First-principles data

Fe3CoNi [P4mm], (110) surface, 5.2 Å film by EAM (force field) => surface energy per unit area 1.70 J/m²
Nb9Mo7 [Pm-3m, #221], zirconium on the niobium site (ZrNb) (next to 8 Nb), 1/18 substitution by HSE06 => substitution energy E_sub 0.71 eV
Ag2CuSnSe4 [I-4, #82], (100)-oriented surface, 14.7 Å thick by GAM (remark: doubtful: it includes the strain energy of another functional's geometry) => surface energy per unit area 0.37 J/m²
ZrO2 [P42/nmc], Gd substituting for Zr, 1 in 8 by r2SCAN => cell spin magnetic moment 6 Bohr magnetons, maximum local spin moment 6.669 Bohr magnetons
SrCuIn3 [I4mm, #107], (100)-oriented surface, 6.7 Å thick by MACE-MPA-0 (machine-learned potential) => surface energy per unit area 0.60 J/m²
SrMgAu5 [I-4m2, #119] by mBEEF (remark: doubtful: it includes the strain energy of another functional's geometry) => formation energy from the elements -0.65 eV per atom
CsCl-type CaPd, (110)-oriented surface, 9.8 Å thick by r2SCAN+D3(BJ)-ATM => electronic density of states near the Fermi level (within about 0.2 eV) 0.385 states/eV per atom
Nb6RuIn [Pm-3, #200], neutral niobium antisite on the ruthenium site (NbRu), 32-atom supercell, referenced to the pure elements by PBEsol => ΔEf 0.71 eV
V4Co4SiGe3 [P-43m] by SevenNet-l3i5 (machine-learned potential) => Hill shear modulus 29.56 GPa, VRH Young's modulus 84.10 GPa, ω_max(Γ) of the simulation cell 334.0 cm⁻¹, enthalpy of mixing ΔH_mix from the F-43m end members VCoSi and VCoGe 2.237 meV/atom, ν_VRH 0.423, longitudinal wave speed cL in a polycrystal 5.702 km/s
barium indate [P4/mmm, #123], mercury on the indium site (HgIn), 1/8 substitution by PBEsol0 => computed HOMO-LUMO gap 0.000 eV
lanthanum antimonide [P4/mmm, #123], (110)-oriented surface, 11.7 Å thick by LDA (remark: doubtful) => electronic density of states near the Fermi level (within about 0.2 eV) 0.527 states/eV per atom
InAl4PSb4 [I-4, #82], (100)-oriented surface, 9.6 Å thick by MGGAC => electron affinity (EA) 4.51 eV
Fe2CoPtB2 [Fmm2, #42], (110)-oriented surface, 7.4 Å thick by r2SCAN => surface energy per unit area 2.04 J/m²
Zr4FeCo [I422, #97], neutral zirconium-site vacancy (VZr), 24-atom supercell, referenced to the pure elements by PBEsol => ΔEf 2.95 eV
HfZr2Ru3 [P-3m1], (10-10) surface, 7.9 Å film by r2SCAN => nearest-neighbor distance averaged over all atoms 2.651 Å, slab thickness between the outermost nuclei 6.436 Å, shortest interatomic distance d_min 2.595 Å
Sc2Rh3Ga [P-3m1, #164], (10-10)-oriented surface, 3.8 Å thick by HSE06 => electronic density of states near the Fermi level (within about 0.2 eV) 0.299 states/eV per atom